compound & symmetry & system & method & remark & result \\
\hline
rhombohedral CaSi2 & R-3m & off-stoichiometric, +0.2 at.% Ca & PBEsol + transition-state theory with r2SCAN vibrations & the same calculation in r2SCAN missed its lab check on diffusion in compounds; a lower path may exist & Arrhenius activation energy at 300 °C of the net-transport (not tracer) diffusivity of Ca (in the basal plane) 2.44 eV; log10 of the net-transport (not tracer) diffusivity of Ca in cm²/s at 100 °C (in the basal plane) -35.5; log10 of the net-transport (not tracer) diffusivity of Ca in cm²/s at 300 °C (in the basal plane) -24.1; log10 of the net-transport (not tracer) diffusivity of Ca in cm²/s at 400 °C (in the basal plane) -20.9 \\
tetragonal Al4Ca & I4/mmm & off-stoichiometric, +0.2 at.% Al & RPBE + transition-state theory with r2SCAN vibrations & the same calculation in r2SCAN missed its lab check on diffusion in compounds; a lower path may exist & Arrhenius activation energy at 300 °C of the net-transport (not tracer) diffusivity of Ca (along c) 4.90 eV; log10 of the net-transport (not tracer) diffusivity of Ca in cm²/s at 100 °C (along c) -60.3; log10 of the net-transport (not tracer) diffusivity of Ca in cm²/s at 300 °C (along c) -37.2; log10 of the net-transport (not tracer) diffusivity of Ca in cm²/s at 400 °C (along c) -30.8 \\
orthorhombic CaSi & Cmcm & off-stoichiometric, +0.2 at.% Si & PBEsol + transition-state theory with r2SCAN vibrations & the same calculation in r2SCAN missed its lab check on diffusion in compounds; a lower path may exist & Arrhenius activation energy at 300 °C of the net-transport (not tracer) diffusivity of Ca (along a) 1.35 eV; log10 of the net-transport (not tracer) diffusivity of Ca in cm²/s at 100 °C (along a) -23.7; log10 of the net-transport (not tracer) diffusivity of Ca in cm²/s at 300 °C (along a) -17.3; log10 of the net-transport (not tracer) diffusivity of Ca in cm²/s at 400 °C (along a) -15.5 \\